Simulation summary

When Cs<sub>2</sub>MoNiSe<sub>4</sub> (Fddd) is calculated with r2SCAN+rVV10, the energy offset between the first and second valence bands is 0.00 eV.
When BeCaF<sub>4</sub> (I4<sub>1</sub>/amd) is calculated with r2SCAN, the energy offset between the first and second valence bands is 0.02 eV.
When Ga<sub>4</sub>O<sub>8</sub>Ti (C2/m) is calculated with r2SCAN, the energy offset between the first and second valence bands is 0.10 eV.
When Tl3Dy3HfS8 (R-3m) is calculated with r2SCAN+rVV10, the energy offset between the first and second valence bands is 0.65 eV.
We ran r2SCAN on B<sub>5</sub>F<sub>3</sub>O<sub>7</sub>Sn (Cmc2<sub>1</sub>) and found that its energy offset between the first and second valence bands is 0.11 eV.
We ran r2SCAN on CdF<sub>7</sub>TlZr (Cmcm) and found that its energy offset between the first and second valence bands is 0.00 eV.
We ran r2SCAN on zircon O<sub>4</sub>TbV and found that its energy offset between the first and second valence bands is 0.04 eV.
We ran r2SCAN+rVV10 on cubic perovskite Br<sub>3</sub>CaCs and found that its energy offset between the first and second valence bands is 0.00 eV.